DFT results

rev-vdW-DF2 gives Mo(HN(CH3)2)(NH) adsorbed on Mo/N-terminated β-Mo2N(001) a shortest molybdenum-molybdenum bond from adsorbate to surface of 2.39 angstrom, a minimum bond length from adsorbed-species nitrogen to surface molybdenum of 2.16 angstrom, a longest molybdenum-nitrogen bond length in the adsorbate of 2.22 angstrom and a C–N bond length in the adsorbate of 1.48 angstrom.
rev-vdW-DF2 gives adsorbed MoF$_5$ on Mo(110) with preadsorbed F at 7.1 atoms/nm² (slab cell with a surface area of 1.12 nm²) (remark: the layer rearranges into a higher form than its reference, and a lower one may exist; it may split as it lands) a shortest molybdenum-molybdenum bond from adsorbate to surface of 2.64 angstrom, a minimum bond length from adsorbed-species fluorine to surface molybdenum of 2.12 angstrom and a longest molybdenum-fluorine bond length in the adsorbate of 2.04 angstrom.